Within r2SCAN with a full core hole, an O atom (neighbours Ga at 1.82 Å (which has 4 O), Ga at 1.89 Å (4 O), In at 2.24 Å (6 O); 1.53 Å from the defect) at an O vacancy (charge +2; the missing O was bonded to 2 Ga and 1 Zn; nearest metals Ga at 1.9 Å, Ga at 2.0 Å, Zn at 2.7 Å, Zn at 2.8 Å and Zn at 3.2 Å) in InGaZnO₄ quenched into the amorphous state at 3 K ps⁻¹ (remark: such values missed their lab check; a learned potential made the glass) is found to have a shift of the onset of the O K-edge absorption (relative to the same atom without the defect) of 1.14 eV and a shift of the centroid of the O K-edge absorption (relative to the same atom without the defect) of 0.22 eV.

Within r2SCAN+rVV10, a Pca2_1 HfO₂ (110) slab in vacuum (8 cation layers) (polar axis c, with 1 × (O replaced by 2 F) on each face per 36 Å² cell) (remark: not checked against measurements) is found to have an effective coordination number in cation layer 1 (counted from the surface, mean of both faces) of 5.8, an effective coordination number in cation layer 2 (counted from the surface, mean of both faces) of 6.6, an effective coordination number in cation layer 3 (counted from the surface, mean of both faces) of 6.8 and an effective coordination number in cation layer 4 (counted from the surface, mean of both faces) of 6.8.